Computed values

According to r2SCAN, CaRhGe [P4/nmm] has an average imaginary part of the interband relative permittivity (800–2500 nm) of 19.
According to r2SCAN, Ho2RhGe2 [C2/m] has an average imaginary part of the interband relative permittivity (800–2500 nm) of 27.
According to r2SCAN, Y₇Ir₂Se₂ [Imm2] has an average imaginary part of the interband relative permittivity (800–2500 nm) of 30.
According to r2SCAN, ScMgIn [P63/mmc] has an average imaginary part of the interband relative permittivity (800–2500 nm) of 30.
According to r2SCAN, Ti₃Co₄Sn [P4/mmm] has an average imaginary part of the interband relative permittivity (800–2500 nm) of 16.
According to r2SCAN, PtAg₅ [Cm] has an average imaginary part of the interband relative permittivity (800–2500 nm) of 21.
According to r2SCAN, EuAl₂Si₂ [P3̄m1] has an average imaginary part of the interband relative permittivity (800–2500 nm) of 10.
According to r2SCAN, SrIrCu2 [R-3m] has an average imaginary part of the interband relative permittivity (800–2500 nm) of 21.
According to r2SCAN, Cr4MnAl [P4/mmm] has an average imaginary part of the interband relative permittivity (800–2500 nm) of 21.
At the r2SCAN level, YSc₅Au₆ [Immm] shows an average imaginary part of the interband relative permittivity (800–2500 nm) of 23.
At the r2SCAN level, CaLaPdSn₂ [C2/m] shows an average imaginary part of the interband relative permittivity (800–2500 nm) of 18.
According to r2SCAN, Sc₂NiGe₂ [P4/mbm] has an average imaginary part of the interband relative permittivity (800–2500 nm) of 27.
According to r2SCAN, Y2InN [Cmcm] has an average imaginary part of the interband relative permittivity (800–2500 nm) of 15.
According to r2SCAN, Ca₂AuGeSi₂ [Fmmm] has an average imaginary part of the interband relative permittivity (800–2500 nm) of 15.
At the r2SCAN level, Ti4Mo2Al3 [C2/m] shows an average imaginary part of the interband relative permittivity (800–2500 nm) of 41.
At the r2SCAN level, La₂Ir₂Ga [C2/c] shows an average imaginary part of the interband relative permittivity (800–2500 nm) of 39.
At the r2SCAN level, La3HfP5 [P63/mcm] shows an average imaginary part of the interband relative permittivity (800–2500 nm) of 8.2.
At the r2SCAN level, NiIrGe2 [Pmn21] shows an average imaginary part of the interband relative permittivity (800–2500 nm) of 21.
According to r2SCAN, Ba₂GaAl₇ [P4̄m2] has an average imaginary part of the interband relative permittivity (800–2500 nm) of 24.
At the r2SCAN level, BaIr₂Sn₂ [I4/mmm] shows an average imaginary part of the interband relative permittivity (800–2500 nm) of 21.
According to r2SCAN, Ba2Pt4CuSb3 [P-4m2] has an average imaginary part of the interband relative permittivity (800–2500 nm) of 19.
At the r2SCAN level, Sc₄Ni₃Pt₂ [C2/m] shows an average imaginary part of the interband relative permittivity (800–2500 nm) of 34.
According to r2SCAN, LaRh3Si2 [Imma] has an average imaginary part of the interband relative permittivity (800–2500 nm) of 32.
According to r2SCAN, Ru₂TaSi [I4/mmm] has an average imaginary part of the interband relative permittivity (800–2500 nm) of 4.7.